Simulation summary

When the neutral gold vacancy in AgAuS [P21/m] (36-atom simulation cell) is calculated with DFT (LDA), the calculated largest energy gap near the Fermi level is 0.760 eV and the calculated highest occupied to lowest unoccupied eigenvalue gap is 0.000 eV. When the (11-20) face of strontium monouranate (SrUO4) [R-3m] (thickness t = 5.8 Å) is calculated with r²SCAN+D3(BJ)-ATM, the surface energy per unit area is 1.1 J/m^2.